| formula | symmetry | case | method | remark | result |
|---|---|---|---|---|---|
| silica | Cc | B atom occupying a Si lattice site, 4a site, fractional coordinates 0, 0.13, 0, growth limit where the defect forms most readily | r²SCAN with HSE06 band edges | further charges may be stable | formation energy for E_F in the middle of the band gap 0.93 eV |
| O8PdS2 | C2/m | (010)-oriented surface, top layer 2 O, then PdS2O4 | r²SCAN+rVV10 | - | mean in-plane tensile surface stress 0.1 N/m |
| La3O6Y | Ia-3 | (111)-oriented surface, top layer 3 O, then 3 O and 3 O, from the bulk band edges | DFT-HSE06 | - | ionization energy 5.94 eV |
| stannite BeCu2S4Sn | - | (001)-oriented surface, top layer half a plane of Cu, then 2 S, from the bulk band edges | DFT-HSE06 | - | ionization energy 5.22 eV |
| CeInPt4 | F-43m | (111)-oriented surface, top layer 3 Pt, then In and, on the other side, top layer Ce, then Pt | DFT-r2SCAN | - | surface energy γ̄ (mean of top and bottom surfaces) 1.47 J/m2; mean direction-averaged surface stress (tensile positive) 1.1 N/m |
| L21 Fe2SnV | - | (110)-oriented surface, top layer Fe2SnV, then Fe2SnV | DFT-r2SCAN | - | work function φ 4.53 eV |
| Mg2CdZnS4 | I-42m | Zn vacancy | DD-RSH-CAM | further charges may be stable | E(0/-2) - E_VBM 2.08 eV; E_CBM - E(0/-2) 2.23 eV |
| β-calcium nitride | - | Co atom occupying a Ca lattice site, at the chemical potential limit most favorable to the defect | r²SCAN with HSE06 band edges | - | formation energy for E_F in the middle of the band gap 1.55 eV |
| PdGa | P213 | (111) surface, ending in Ga over Pd | DFT-r2SCAN | - | work function φ 4.42 eV |
| HfRhGa | P-62m | dilute In solute | DFT-r2SCAN | it replaces Ga; with a chemical potential of -0.73 eV for the replaced atom | impurity solution energy relative to its pure element -0.23 eV |
| Y0.25Sb1.75S3 | Pnma | random-alloy phase | DFT-HSE06 | - | band gap from the valence band maximum to the conduction band edge near k = (0.04, 0.28, 0.01) 2.23 eV |
| CN4Si2 | Aea2 | antisite Si on the N sublattice, 8b site (0.03, 0.09, 0.06) | r²SCAN with HSE06 band edges | further charges may be stable | PL band width W(300 K) for electron capture by the 0 state 0.62 eV |